DFT (r2SCAN) predicts that AlNbTi4 (Cmcm) has an Al quadrupolar coupling constant CQ (absolute value) of 4.07 MHz and a highest-frequency Al NQR line of 1.20 MHz.
DFT (r2SCAN) gives Mn2CaSi2C (P4/mmm) a Mn quadrupolar coupling constant CQ (absolute value) of 46.3 MHz, a highest-frequency Mn NQR line of 12.3 MHz, an electric field gradient Vzz at Si of 1.62 ×10²¹ V/m², an asymmetry parameter of the electric field gradient at Si of 0.00, an electric field gradient Vzz at C of 2.81 ×10²¹ V/m² and an asymmetry parameter of the electric field gradient at C of 0.00.